Computed values

## AlN(0001), with NH2 on three in four of the top Al atoms and NH3 on the rest, reaction N-H* + Ru(PhEt)(Et-chd) → N-Ru(PhEt)(Et-chd·H)* (Ru(PhEt)(Et-chd) = (1-ethyl-1,4-cyclohexadiene)(ethylbenzene)ruthenium), 1.00 nm² cell
rev-vdW-DF2//r2SCAN+rVV10 results
remark: not checked against measurements; includes a surface proton's move; the polar slab has an unscreened field
reaction energy (from the separated reactants to the adsorbed products): 1.76 eV

## amorphous SiO2 with 4.1 OH per nm², full inhibitor layer of ethanol (bound by EtOH + OH* → C2H5O* + H2O), 1.45 nm² cell, 3.4 molecules per nm²
r2SCAN+rVV10 results
remark: this method missed its lab check on layers' densities and losses; one patch of a glass that a learned potential made; the slab has a lower form; this layer may not form
mean reaction energy per molecule: -0.10 eV
reaction energy of putting back the most weakly held molecule: 0.02 eV

## Nd-doped monoclinic Hf0.5Zr0.5O2 (P21/c) with Nd on 18.8% of cation sites and charge-compensating vacancies on 4.69% of O sites, stress-free, Hf13Zr13Nd6O61 SQS supercell, one configuration
r2SCAN+rVV10 results
remark: a more distorted form of the stress-free monoclinic phase is lower
effective coordination number of Nd: 6.6
mean bond length of Nd: 2.360 Å
effective coordination number of Hf: 6.5
mean bond length of Hf: 2.130 Å
effective coordination number of Zr: 6.2
mean bond length of Zr: 2.124 Å

## amorphous InGaZnO4 (a-InGaZnO4), Zn atom (neighbours O at 1.90, 1.97 and 2.03 Å; H at 1.71 Å; nearest metal Ga at 2.93 Å; 1.71 Å from the defect) at an O vacancy holding two H (charge 0; as two H on metals; the missing O was bonded to 2 In, 1 Ga and 1 Zn; nearest metals In at 2.1 Å, Zn at 2.2 Å, Ga at 2.3 Å, In at 2.6 Å and Zn at 3.0 Å)
HSE06 ΔSCF on r2SCAN geometries results
remark: not checked against measurements; a learned potential made the glass
core-level Zn 2p binding-energy shift (relative to its element's mean in the defect-free film): 0.26 eV

## diamond cubic Si (Fd-3m), C on Si's site next to interstitial N, charge 0, spin 1/2, about C1 symmetry, nucleus: Si with 4 Si at 2.36 to 2.44 Å, 5.74 Å from the atom with the most spin
DD-PBE0 on HSE06 geometries results
net spin on the atom (in its Voronoi cell): 0.044 electrons

## gas-phase dissociation WCl5(NEtMe) → WCl5 + NEtMe
ωB97M-V//ωB97X-D3(BJ) results
remark: not checked against measurements
bond dissociation energy at 0 K: 1.93 eV

## dissociation of adsorbed CH3 into adsorbed CH2 and H on Ir(111)
RPBE//rev-vdW-DF2 results
remark: not checked against measurements
reaction energy (each species adsorbed separately): 0.06 eV

## RhSi (P213), free-standing 1.07 nm diameter [110] nanowire, 46 atoms per repeat, as Rh23Si23
PBEsol + non-self-consistent spin-orbit coupling on rescaled r2SCAN geometries results
density of states at the Fermi level: 0.376 states/(eV atom)

## gas-phase dissociative ionization e⁻ + Ta(NtBu)F3 → Ta(NtBu)F2 + F⁺ + 2 e⁻
PBE0-D3(BJ)//ωB97X-D3(BJ) results
remark: not checked against measurements
thermochemical threshold energy at 0 K: 23.80 eV

## the aqueous reaction H2O + H6N2O2Si2 (SMILES O[Si]1(O)N[SiH2]N1) → Si(OH)3(NHSiH2NH2), undissociated molecules at 1 mol/L in pure water, no explicit solvent
PBE0-D3(BJ)/SMD//B3LYP-D4 results
remark: checked against only a few measurements
Gibbs energy of reaction at 25 °C: -90.3 kJ/mol

## reaction Mo(N(CH3)2)2* + H* → Mo(N(CH3)2)* + HN(CH3)2* on Mo/N-terminated β-Mo2N(001)
harmonic transition-state theory on optB88-vdW//rev-vdW-DF2 results
remark: the same calculation in rev-vdW-DF2 missed its lab check on barriers; the saddle is only one stage's, and another may be higher; DFT didn't follow the whole path
log10 of the forward rate constant in s⁻¹ (200 °C, per site at unit coverages): -5.5
log10 of the forward rate constant in s⁻¹ (300 °C, per site at unit coverages): -2.2
log10 of the forward rate constant in s⁻¹ (400 °C, per site at unit coverages): 0.1
log10 of the backward rate constant in s⁻¹ (300 °C, per site at unit coverages): 7.4

## bare W(110), reaction MoO2(acac)2 → C10H13MoO6* + H* (by C-H scission; MoO2(acac)2 = bis(acetylacetonato)dioxomolybdenum) at a full inhibitor layer of aniline (bound by aniline → C6H6N* + ½ H2; 2.0 per nm²), 1.48 nm² cell, gas at 10 Pa
transition-state theory on optB88-vdW//r2SCAN+rVV10 results
remark: not checked against measurements; with estimated vibrations
Arrhenius activation energy of the reaction from the adsorbed state (250 °C): 1.82 eV
log10 of the rate constant of the reaction from the adsorbed state in s⁻¹ (250 °C): -4.4
log10 of the reverse rate constant in s⁻¹ (250 °C): 1.3
log10 of the reaction probability per collision (250 °C): 0.0

## shorted MIM capacitor with a wurtzite GaN(0001) dielectric and Ni(111) electrodes, sharp-interface monodomain model, 8 cation planes numbered from tail to head of P, Ni (fcc, Fm-3m) strained to the film's in-plane cell
r2SCAN+rVV10 results
remark: not checked against measurements
mean cation Bader charge in cation plane 1: 1.59 e
mean cation Bader charge in cation plane 2: 1.62 e
mean cation Bader charge in cation plane 3: 1.62 e
mean cation Bader charge in cation plane 4: 1.62 e
mean cation Bader charge in cation plane 5: 1.62 e
mean cation Bader charge in cation plane 6: 1.62 e

## gas-phase dissociative electron attachment e⁻ + SbCl2(NMe2) → SbCl(NMe2)⁻ + Cl
ωB97M-V//ωB97X-D3(BJ) results
remark: not checked against measurements
thermochemical threshold energy at 0 K: 1.92 eV

## gas-phase reaction Al(CH3CH(CH2)CH3)2Cl → Al(CH3CH(CH2)CH3)(CH3CHCH2)Cl + CH3
RPBE//PBE0-D3(BJ) results
remark: not checked against measurements
reaction enthalpy at 298 K: 273.5 kJ/mol

## dissociation of adsorbed CH2NHC into adsorbed CHNHC and H on Ni(111)
optB88-vdW//rev-vdW-DF2 results
remark: not checked against measurements
reaction energy (each species adsorbed separately): 0.20 eV

## amorphous In-Ga-Zn oxide (In:Ga:Zn = 2:1:3), In atom (neighbours O at 1.99, 2.02, 2.12, 2.18 and 2.56 Å; nearest metal Zn at 3.20 Å; 2.36 Å from the defect) at an O vacancy (charge +2; the missing O was bonded to 1 In, 1 Ga and 2 Zn; nearest metals Zn at 2.1 Å, Zn at 2.1 Å, In at 2.4 Å, Ga at 2.6 Å and In at 3.0 Å)
HSE06 on r2SCAN geometries results
remark: such values missed their lab check, which had only other elements; a learned potential made the glass
quadrupole coupling C_Q of ¹¹⁵In: -461 MHz
field-gradient asymmetry η: 0.32

## the reaction SiI3OCH(CH3)2* → SiI2OCH(CH3)2* + I* on Si-terminated C49-TiSi2(021) (axes a < c < b)
harmonic transition-state theory on RPBE//rev-vdW-DF2 results
remark: the reactant is unbound in this method, so this means little
log10 of the forward rate constant in s⁻¹ (200 °C): 11.8
log10 of the forward rate constant in s⁻¹ (300 °C): 11.9
log10 of the forward rate constant in s⁻¹ (400 °C): 12.0

## gaseous HfI2⁻, doublet, anion of: hafnium diiodide
ωB97X-D3(BJ) results
harmonic wavenumber (mode 1 of 4 in ascending order): 30 cm-1
harmonic wavenumber (mode 2 of 4 in ascending order): 31 cm-1
harmonic wavenumber (mode 3 of 4 in ascending order): 143 cm-1
harmonic wavenumber (mode 4 of 4 in ascending order): 206 cm-1

## SiO2 over Si3N4, N atom (bonded to 4 Si at 1.79 to 1.83 Å; 1.8 Å from the defect's centre; 5.6 Å into the amorphous Si3N4 from the interface) at a Si dangling bond (backed by three N) (charge +1; 6.4 Å into the amorphous Si3N4 from the interface) in a stack
HSE06 ΔSCF results
remark: atoms' shifts narrowly missed their lab check; one small model of the interface
core-level N 1s binding-energy shift (relative to the mean line inside the amorphous Si3N4 without the defect): 1.99 eV

## amorphous Al2O3 bearing 7.2 OH groups per square nanometer, Ti atom (bonded to 4 Cl, and to 2 O of the surface) of intact adsorbed TiCl4, adsorption density 0.90 nm⁻²
r2SCAN ΔSCF on r2SCAN+rVV10 geometries results
remark: its lab check passed, but had no case like this; one small patch, and a learned potential made the glass; the surface is metastable, as it has a lower form; its calibration, in a metal, may not carry over; less sure, as electrons probably drifted into a level that the hole pulls down; less sure for a transition metal in a compound
core-level Ti 2p3/2 binding energy (from the vacuum level of the adsorbate-free surface, calibrated to one measured line): 463.24 eV

## dissociation of gaseous TeS into Te and S atoms
PBE0-D3(BJ)//ωB97X-D3(BJ) results
remark: not checked against measurements
bond dissociation energy at 0 K: 3.41 eV

## O in an interstitial site at the RuAl(110)–Ti(0001) coincidence boundary, 1 solute per 1.26 nm², 10:18 surface unit cell match, twist angle 5.3°, Ti strain -2.2% and -4.2%
r2SCAN results
remark: not checked against measurements; an idealized interface, with no sites tried inside the Ti; a lower, rearranged form isn't counted
segregation energy from an interstitial site in bulk RuAl (negative if bound) (most stable site): -3.54 eV

## cubic Mo (Im-3m), V(Mo) defect
r2SCAN results
remark: this method missed its lab check on diffusion in compounds, but not in pure metals
formation energy: 3.12 eV

## gaseous InF3(SMe2), name: (dimethyl sulfide)trifluoroindium
PBE0-D3(BJ)//ωB97X-D3(BJ) results
remark: not checked against measurements
vertical ionization energy: 10.74 eV
adiabatic ionization energy (the cation is in loosely held pieces): 9.28 eV
vertical electron affinity: 0.27 eV
adiabatic electron affinity: 1.38 eV
anion vertical detachment energy: 2.77 eV

## CuAu-I ordered InGaAs2 (P-4m2), Hf on Ga's site, In and Ga in alternate (001) planes (the real alloy is mostly random), charge +1
r2SCAN results
remark: such values missed their lab check; one k-point can split like atoms by about 0.3 eV
initial-state As 3d binding-energy shift from the perfect crystal (mean over 4 atoms 2.6 Å from the defect's centre): 0.05 eV

## C14 Laves phase KPb2, at the r2SCAN equilibrium geometry
PBEsol + Boltzmann transport with a constant mean free path results
remark: not checked against measurements
transverse orbital magnetoresistance Δρ/ρ (averaged over three axes, with field times mean free path at 100 T nm): 2.5 %
transverse orbital magnetoresistance Δρ/ρ (averaged over three axes, with field times mean free path at 1000 T nm): 58 %
longitudinal orbital magnetoresistance Δρ/ρ (averaged over three axes, with field times mean free path at 100 T nm): 0.76 %
longitudinal orbital magnetoresistance Δρ/ρ (averaged over three axes, with field times mean free path at 1000 T nm): 15 %

## amorphous In-Zn mixed oxide with a molar In-to-Zn ratio of 1:3, O atom (bonded to 3 In and 1 Zn; 3.17 Å from the defect) at an O vacancy holding two H (charge 0; as two H on metals; the missing O was bonded to 3 In and 1 Zn; nearest metals In at 2.1 Å, Zn at 2.1 Å, In at 2.2 Å, In at 2.6 Å and Zn at 2.9 Å)
HSE06 on r2SCAN geometries results
remark: such values missed their lab check; a learned potential made the glass
quadrupole coupling C_Q of ¹⁷O: -1.70 MHz

## the gas-phase dissociative ionization e⁻ + Al(C5Me5)Me2 → AlMe2⁺ + C5Me5 + 2 e⁻
B2GP-PLYP-D3(BJ)//ωB97X-D3(BJ) results
remark: not checked against measurements
thermochemical threshold energy at 0 K: 9.39 eV

## amorphous In-Ga mixed oxide with a molar In-to-Ga ratio of 1:1, In atom (bonded to 5 O and 1 H; to 6 O without the defect; 2.09 Å from the defect) at an O vacancy holding one H (charge -1; as H on metal; the missing O was bonded to 1 In and 2 Ga; nearest metals In at 1.5 Å, Ga at 1.7 Å, Ga at 2.7 Å, Ga at 3.5 Å and In at 3.7 Å)
r2SCAN results
remark: not checked against measurements; a learned potential made the glass; metals trap two of the electrons, and in HSE06 such forms are almost never as stable as charge +1; without the cell's charged background, about 0.2 eV higher per unit of positive charge; with the core hole its sign may differ
initial-state In 1s binding-energy shift (relative to its element's mean in the defect-free film): 0.24 eV
initial-state In 1s binding-energy shift (relative to the same atom without the defect): -0.08 eV

## ferroelectric LiTaO3 (R3c), F(O) defect, using elemental reference phases for the atomic chemical potentials
rev-vdW-DF2 with HSE06 band edges results
remark: not checked against measurements
formation energy with Fermi level in mid gap: -1.29 eV
most stable charge with Fermi level in mid gap: 1 e

## iridium in place of an tantalum atom in amorphous TaC, average over sites
PBEsol on r2SCAN geometries results
remark: not checked against measurements; a learned potential made the glass; some hops differ from the host atom's; some hops don't start from their lowest state; sites were chosen for an easy hop of the host's atom
binding energy to a neighbouring Ta vacancy (positive if they attract): -0.16 eV
activation energy of the vacancy hop relative to Ta's own (barrier difference less binding): -0.61 eV